Computed values

- tetragonal TiTaRu6 (P4/mmm, tetragonal), neutral carbon interstitial defect (C_i), 32-atom cell, chemical potentials of the pure elements: N12 (remark: doubtful: it includes the strain energy of another functional's geometry) E_form -1.1 eV